Calculated properties

- NH2 adsorbed on Si(111), with one CH3 on each top Si atom, coverage 0.87 per nm², intact: r²SCAN+rVV10 (remark: at best metastable, as a reacted form is lower in r2SCAN+rVV10; a bond of the surface opens) vacuum level shift on adsorption -0.04 eV, magnitude of the adsorbate's Hirshfeld spin moment 0.04 μB
- SiO$_2$(101) surface (α-cristobalite) bearing 4.9 OH/nm² as single silanols, reaction O-AlMe2* + H → O-AlMe* + CH4 (ligand's removal by a hydrogen atom; following O-H* + AlMe3 → O-AlMe2* + CH4; the grafted Al is bonded to one O and one OH of the surface), 1.63 nm² surface cell: RPBE//r²SCAN+rVV10 (remark: not checked against measurements) activation barrier (from the adsorbed state) 0.61 eV, transition-state energy (relative to the separated reactants) 0.68 eV, reverse barrier (from the adsorbed products) 1.85 eV, overall barrier (largest rise from any state to a later one, desorption included) 0.68 eV